Computed values

| Formula | Symmetry | System | Functional | Remark | Result | expt. |
|---|---|---|---|---|---|---|
| AlN | - | +0.8% uniaxial strain along [11-20] | GGA-PBEsol | - | lowest ω_opt(Γ) (< 0 if imaginary) 235.3 cm⁻¹; orientationally averaged electronic relative permittivity εr,∞ 4.571 | unstrained AlN (P63mc): electronic permittivity 4.6 |
| PbSnHfZrO6 | F-43m | - | MACE-MPA-0 (machine-learned potential) | without LO-TO splitting | highest Γ-point phonon frequency 811 cm⁻¹ | - |